Within RPBE//rev-vdW-DF2, Ir(acac)3 adsorbed on Ir(111) precovered with 3.7 CH3 per nm² (1.61 nm² cell, acac: acetylacetonate) (remark: the same calculation in rev-vdW-DF2 missed its lab check on clean surfaces) is found to have an energy of adsorption (negative = exothermic) of 3.19 eV and a coverage-induced change in adsorption energy from the clean surface (positive if weaker) of 1.67 eV.

AlI3 adsorbed on Al/Sc-terminated Al3Sc(111) precovered with 3.0 (Cp) per nm² (2.03 nm² cell) was studied in RPBE//rev-vdW-DF2 (remark: the same calculation in rev-vdW-DF2 missed its lab check on clean surfaces; an adsorbed state may be short-lived; may include a further rebuilding of the surface), where its energy of adsorption (negative = exothermic) equals 0.10 eV.